First-principles data

r²SCAN run on LiBiBr₄ (P2/c) finished: calculated density = 4.87 g/cm³, energy relative to competing phases = 28 meV/atom, cohesive energy = 2.64 eV/atom
r²SCAN run on La₈In₂₃ (P4/mmm), nonmagnetic calculation finished: calculated density = 7.24 g/cm³, cohesive energy = 3.36 eV/atom, total density of states (TDOS) at EF = 0.58 per eV per atom
r2SCAN+rVV10 run on RbHgAs (P63/mmc) finished: calculated density = 6.37 g/cm³, energy relative to competing phases = -34 meV/atom, cohesive energy = 1.99 eV/atom, total density of states (TDOS) at EF = 0.03 per eV per atom
r²SCAN run on CrSb2S4Br (C2/m) finished: calculated density = 4.36 g/cm³, energy relative to competing phases = 29 meV/atom, cohesive energy = 3.31 eV/atom